## CaIn2O4 (Cmcm)
r²SCAN results
absolute value of eQV_zz/h at the indium nucleus: 197 MHz
frequency of the uppermost In NQR line: 32.6 MHz

## Re$_2$CuO$_8$ (P$\bar{1}$)
r2SCAN+U+rVV10 results
absolute value of eQV_zz/h at the rhenium nucleus: 167 MHz
frequency of the uppermost Re NQR line: 45.8 MHz

## CsK2BS3 (Pmmn)
r2SCAN+rVV10 results
absolute value of eQV_zz/h at the potassium nucleus: 2.88 MHz
frequency of the uppermost K NQR line: 1.46 MHz
principal EFG component V$_{zz}$ at the B site: 2.38 ×10²¹ V/m²
quadrupole asymmetry parameter for boron: 0.08
absolute value of eQV_zz/h at the boron nucleus: 2.34 MHz
frequency of the uppermost B NQR line: 1.17 MHz

## PtNbHf$_2$ (P4/mmm)
r²SCAN results
absolute value of eQV_zz/h at the niobium nucleus: 70.5 MHz
frequency of the uppermost Nb NQR line: 11.8 MHz

## Cr$_2$Te$_2$BrCl (Pmm2)
r2SCAN+rVV10 results
absolute value of eQV_zz/h at the chlorine nucleus: 17.9 MHz
frequency of the uppermost Cl NQR line: 9.45 MHz

## Sr2Mg3In2 (C2/m)
r²SCAN results
absolute value of eQV_zz/h at the indium nucleus: 161 MHz
frequency of the uppermost In NQR line: 26.8 MHz

## AlGaCoFe (I$\bar{4}$m2)
r²SCAN results
absolute value of eQV_zz/h at the aluminum nucleus: 2.98 MHz
frequency of the uppermost Al NQR line: 0.895 MHz

## Sn$_3$Ru$_2$Sr (Cmcm)
r²SCAN results
absolute value of eQV_zz/h at the ruthenium nucleus: 33.0 MHz
frequency of the uppermost Ru NQR line: 8.88 MHz

## IrLuSr$_2$O$_6$ (P2$_1$/c)
r²SCAN results
absolute value of eQV_zz/h at the lutetium nucleus: 143 MHz
frequency of the uppermost Lu NQR line: 29.5 MHz

## MnCuSe$_4$ (P2$_1$/c)
r²SCAN results
absolute value of eQV_zz/h at the manganese nucleus: 6.71 MHz
frequency of the uppermost Mn NQR line: 1.80 MHz

## InScMnTe$_3$ (P2$_1$/m)
r2SCAN+rVV10 results
absolute value of eQV_zz/h at the scandium nucleus: 3.04 MHz
frequency of the uppermost Sc NQR line: 0.633 MHz
principal EFG component V$_{zz}$ at the In site: 1.93 ×10²¹ V/m²
quadrupole asymmetry parameter for indium: 0.20
absolute value of eQV_zz/h at the indium nucleus: 36.0 MHz
frequency of the uppermost In NQR line: 5.98 MHz

## ZnPd$_2$Sc$_2$ (Immm)
r²SCAN results
absolute value of eQV_zz/h at the palladium nucleus: 230 MHz
frequency of the uppermost Pd NQR line: 67.2 MHz
principal EFG component V$_{zz}$ at the Zn site: 8.37 ×10²¹ V/m²
quadrupole asymmetry parameter for zinc: 0.67
absolute value of eQV_zz/h at the zinc nucleus: 24.7 MHz
frequency of the uppermost Zn NQR line: 6.90 MHz

## CaZnS$_2$O$_8$ (C2/m)
r²SCAN results
absolute value of eQV_zz/h at the zinc nucleus: 11.5 MHz
frequency of the uppermost Zn NQR line: 3.44 MHz
principal EFG component V$_{zz}$ at the S site: 0.70 ×10²¹ V/m²
quadrupole asymmetry parameter for sulfur: 0.97
absolute value of eQV_zz/h at the sulfur nucleus: 1.17 MHz
frequency of the uppermost S NQR line: 0.673 MHz

## Al$_2$Ga$_2$La (I4/mmm)
r²SCAN results
absolute value of eQV_zz/h at the gallium nucleus: 13.0 MHz
frequency of the uppermost Ga NQR line: 6.50 MHz
principal EFG component V$_{zz}$ at the Al site: -1.27 ×10²¹ V/m²
quadrupole asymmetry parameter for aluminum: 0.00
absolute value of eQV_zz/h at the aluminum nucleus: 4.51 MHz
frequency of the uppermost Al NQR line: 1.35 MHz

## Cr$_3$NiNa$_4$Se$_8$ (R$\bar{3}$m)
r²SCAN results
absolute value of eQV_zz/h at the chromium nucleus: 3.48 MHz
frequency of the uppermost Cr NQR line: 1.81 MHz

## Ga$_3$InCa (Pmn2$_1$)
r²SCAN results
absolute value of eQV_zz/h at the indium nucleus: 116 MHz
frequency of the uppermost In NQR line: 18.4 MHz